Simulation summary

r2SCAN+rVV10 predicts that a surface F atom (bonded to 3 Hf; 1.4 Å below the surface's top heavy atom; one of 3 alike) of fluorinated monoclinic HfO2(-111), with 18.3 F per nm² (remark: the surface is metastable, as it has a lower form) has a shortest bond length F-Hf of 2.05 Å and a longest bond length F-Hf of 2.42 Å.